Simulation summary

1. monoclinic InLaSr2Te4 in P2/m, In_Te^0 (next to 2 In, 1 La and 3 Sr), relative to the pure elements, supercell of 32 atoms: vdW-DF-cx (remark: doubtful: it includes the strain energy of another functional's geometry) defect formation energy 3.6 eV
2. hexagonal InTi5 in P-62m, (10-10) face, film 4.4 angstroms in thickness: r²SCAN+SOC (remark: doubtful: it includes the strain energy of another functional's geometry) surface energy 2.2 J/m²